Calculated properties

When one impact of a neutral 30 eV Ar atom on graphite (0001) (incident along the normal, on a line that passes 0.08 Å from C at the top and 1.36 Å from C at the top, slab at 0 K, at the moment of the greatest force on the projectile) is calculated with r²SCAN molecular dynamics (remark: one trajectory, not a mean), the instantaneous force on the projectile is 26.5 eV/Å, the distance from the impinging particle to its closest carbon neighbor is 1.45 Å, the projectile depth below the topmost host atom (negative if above) is -1.11 Å and the projectile kinetic energy is 9.38 eV.